DFT results

3C-silicon carbide, O–vacancy complex (O_C–V_Si), 3C, charge state +1, S = 3/2, approx. C_3v symmetry
functional: DD-PBE0 on HSE06 geometries
remark: such values missed their lab check; a state with opposed spins is lower; not HSE06's ground state; not corrected for spin contamination
D_SS: 1353 MHz
spin-spin ZFS parameter abs(E_SS): 0.00 MHz